When Au$_3$CuPd$_2$ (#12) is calculated with HSE06 hybrid DFT, the D(E) averaged from about 0.4 eV below to about 0.4 eV above E$_F$ is 0.269 states/eV per atom.

When In$_{\mathrm{Pd}}$ in Al$_3$LaPd$_2$ (#191) (1 in 12) is calculated with HSE06 hybrid DFT, the D(E) averaged from about 0.4 eV below to about 0.4 eV above E$_F$ is 0.337 states/eV per atom.

We ran DFT (PBEsol) on Al substituting for Ge (next to 4 Sn) in SnGe2 (I-4m2) (1 in 20) and found that its D(E) averaged from about 0.4 eV below to about 0.4 eV above E$_F$ is 0.159 states/eV per atom.

When D022 vanadium trialuminide is calculated with DFT (PBEsol), the D(E) averaged from about 0.4 eV below to about 0.4 eV above E$_F$ is 0.295 states/eV per atom.